crystal & system & functional & remark & saddle-point energy relative to the isolated neutral passivated site and a hole at the top of the Si0.75Ge0.25 valence band [eV] \\
\hline
SiO2/Si0.75Ge0.25(001) interface with the Si0.75Ge0.25 strained to Si & Si dangling bond (backed by two Si and one Ge, a model of the Pb1 centre) near the interface, 1.0 Å into the Si0.75Ge0.25 from interface 1, total charge +1, reaction: Si-F → bare Si + F in a nearby bond & HISS & one path at one site in one model; the bonds that change differ from those named; not checked against measurements & 2.33 \\